Computed values

Task: estimate the DFT (r2SCAN) result for a Zn atom (bonded to 4 O; 3.69 Å from the defect) at an O vacancy holding two H (charge +2; as one H on metal and a hydroxyl; the missing O was bonded to 2 In, 1 Ga and 1 Zn; nearest metals Ga at 1.9 Å, Zn at 2.1 Å, In at 2.3 Å, In at 2.5 Å and Zn at 3.3 Å) in amorphous InGaZnO4 cooled from the melt at 3 K/ps (remark: not checked against measurements; a learned potential made the glass; without the cell's charged background, about 0.2 eV higher per unit of positive charge; with the core hole its sign may differ).
Answer: initial-state zinc 1s core-electron binding energy minus its mean value in the film without defects 0.67 eV and Zn 1s BE shift (initial state only, same atom, defective minus pristine) 0.19 eV